Within r2SCAN+rVV10, a Co atom (in C10H8Co; bonded to 10 C, and to Ru of the surface) of reacted CoCp2 (split into C10H8Co (on Ru) and 2 × H (on Ru)) on bare RuAl(110) (coverage 1.00 per nm²) (remark: other products may be lower) is found to have a shortest bond length Co-C of 2.03 Å, a longest bond length Co-C of 2.17 Å, a bond length Co-Ru (to the surface) of 2.85 Å and a height above the adsorbate-free surface's top heavy atom of 3.2 Å.
Within r2SCAN+rVV10, a Co atom (bonded to 7 C, and to 2 Ru of the surface) of intact adsorbed CoCp(CO)2 on (2×2)-O_hcp/Ru(0001) at θ_O = 0.25 (at a coverage of 0.99/nm²) is found to have a shortest bond length Co-C of 1.88 Å, a longest bond length Co-C of 2.09 Å, a shortest bond length Co-Ru (to the surface) of 2.60 Å, a longest bond length Co-Ru (to the surface) of 2.61 Å and a height above the adsorbate-free surface's top heavy atom of 1.1 Å.
Within r2SCAN+rVV10, a Co atom (bonded to 7 C, and to Hf of the surface) of intact adsorbed CoCp(CO)2 on OH-terminated m-HfO2(-111) (terminal OH: 2.3 nm⁻², bridging OH: 2.3 nm⁻²) (at a coverage of 0.76/nm²) (remark: a bond of the surface opens) is found to have a shortest bond length Co-C of 1.67 Å, a longest bond length Co-C of 2.10 Å, a bond length Co-Hf (to the surface) of 3.10 Å and a height above the adsorbate-free surface's top heavy atom of 1.4 Å.
A Co atom (bonded to 7 C, and to 4 Mo of the surface) of intact adsorbed CoCp2 on bare Mo(110) surface (at a coverage of 0.89/nm²) was studied in r2SCAN+rVV10 (remark: partly dissociated, with a bond stretched by over 18%), where its shortest bond length Co-C equals 2.01 Å, its longest bond length Co-C equals 2.42 Å, its shortest bond length Co-Mo (to the surface) equals 2.53 Å, its longest bond length Co-Mo (to the surface) equals 3.02 Å and its height above the adsorbate-free surface's top heavy atom equals 2.1 Å.
Within r2SCAN+rVV10, a Co atom (bonded to 7 C, and to Si and Ti of the surface) of intact adsorbed CoCp(CO)2 on pristine (001) facet of C54-type TiSi2 (at a coverage of 0.64/nm²) (remark: the thin slab distorts; the surface is metastable, as it has a lower form; at best metastable, as a reacted form is lower; a bond of the surface opens) is found to have a shortest bond length Co-C of 1.81 Å, a longest bond length Co-C of 2.09 Å, a bond length Co-Si (to the surface) of 2.54 Å, a bond length Co-Ti (to the surface) of 2.69 Å and a height above the adsorbate-free surface's top heavy atom of 2.1 Å.
A Co atom (in C10H10Co2O4; bonded to 5 C and Co) of reacted dicobalt hexacarbonyl tert-butylacetylene (split into C10H10Co2O4 (on Ir), CO (on Ir and O) and CO2 (with O from the slab, with no bond to the surface)) on (2×2)-O_fcc/Ir(111) at θ_O = 0.25 (at a coverage of 0.98/nm²) was studied in r2SCAN+rVV10 (remark: other products may be lower), where its shortest bond length Co-C equals 1.74 Å, its longest bond length Co-C equals 2.18 Å, its bond length Co-Co equals 2.47 Å and its height above the adsorbate-free surface's top heavy atom equals 1.1 Å.